DFT results

Q: What does HSE06 give for an O vacancy near the interface of nitrided SiO2 on the polar faces of 4H-SiC (0.4 Å into the amorphous SiO2 from interface 1, the Si face, (0001), of 4H-SiC against nitrided SiO2, total charge +1, reaction: Si-H-Si → Si-Si + H on a nearby anion) (remark: one path at one site in one model; not checked against measurements)?
A: The forward barrier is 1.79 eV, the reverse barrier is 1.28 eV and the reaction energy (final less initial state) is 0.51 eV.

Task: estimate the r²SCAN+rVV10 result for an ordinary bond between two Ge atoms near the GeO$_{2}$/Ge(001) boundary in model 2 (0.0 Å into the Ge from interface 1, total charge 0, reaction: Ge-Ge + HF → Ge-F + H-Ge) (remark: one path at one site in one model; may include a change elsewhere in the stack; not checked against measurements).
Answer: forward barrier 1.83 eV

Task: estimate the r2SCAN result for a Si DB with three O nearest neighbours near the Si(001)/SiO$_{2}$ interface (model #2) (2.6 Å into the amorphous SiO2 from interface 1, total charge 0, reaction: Si-F + H2O → Si-OH + HF) (remark: one path at one site in one model; not checked against measurements).
Answer: forward barrier 1.54 eV, reverse barrier 0.82 eV and reaction energy (final less initial state) 0.73 eV